r2SCAN+U run on Cs2NiO4 in Pnma, no. 62 finished: density = 4.45 g/cm^3, energy relative to the most stable decomposition products = 288 meV atom⁻¹
r²SCAN run on Lu2CrTh3O12 in Cm, no. 8 finished: density = 8.55 g/cm^3, energy relative to the most stable decomposition products = 118 meV atom⁻¹, cohesive energy per atom = 7.02 eV/atom
r²SCAN run on lead(II) tungstate in I41/amd, no. 141 finished: density = 7.26 g/cm^3, energy relative to the most stable decomposition products = 53 meV atom⁻¹, cohesive energy per atom = 5.72 eV/atom; vs observed: PbWO4 (stolzite, tetragonal, I41/a): density 8.24 g/cm³ (298 K)
r²SCAN run on cubic Laves phase LuCo2 finished: density = 11.01 g/cm^3, energy relative to the most stable decomposition products = -18 meV atom⁻¹, cohesive energy per atom = 4.75 eV/atom, D(EF) = 1.13 per eV per atom
r²SCAN run on L12-ordered CoPd3 finished: density = 11.03 g/cm^3, energy relative to the most stable decomposition products = 34 meV atom⁻¹, cohesive energy per atom = 4.25 eV/atom
r2SCAN+rVV10 run on Ba2PbBi2 in Immm, no. 71 finished: density = 7.77 g/cm^3, energy relative to the most stable decomposition products = 2 meV atom⁻¹, cohesive energy per atom = 3.42 eV/atom, D(EF) = 0.38 per eV per atom
r2SCAN+D4 run on pilsenite (Bi4Te3) finished: density = 8.67 g/cm^3; vs observed: density 8.45 g/cm³ (pilsenite)
r²SCAN run on LiCo2B2 in I4/mmm, no. 139 finished: density = 5.31 g/cm^3, energy relative to the most stable decomposition products = 115 meV atom⁻¹, cohesive energy per atom = 4.77 eV/atom, D(EF) = 0.43 per eV per atom